- ZnCdSeS [#6]: PET-OMat-S (machine-learned potential) energy of mixing from Zn2SeS and Cd2SeS in the Pmn21 structure 9.777 meV/atom